Computed values

Compound	Symmetry	Case	Theory	Remark	Highest Γ-point phonon frequency [cm⁻¹]
PdSn₂	Pnnm	-	r2SCAN meta-GGA	without LO-TO splitting	184
Ti₃Au	P4/mmm	biaxial ε∥ = +2%, (001) plane	PET-OMAD-S (machine-learned potential)	without LO-TO splitting	267
CsLiZnTe₂	I4̄m2	-	WC	without LO-TO splitting	338
LiCa₂PSe	P4/mmm	biaxial ε∥ = -4.5%, (001) plane	DFT (PBEsol)	without LO-TO splitting	703